Computed values

## transition state for O penetration into the Ru(0001) surface, O coverage 15.7 nm⁻² (9 per cell), least strongly bound atom between its lowest-energy surface and subsurface (depth ≤ 2.15 Å) sites, others stay on the surface
rev-vdW-DF2 results
greatest distance moved by a host atom under the combined influence of the cell's O atoms: 0.48 Å
elastic energy stored in the cell's host lattice by all its oxygen atoms: 3.88 eV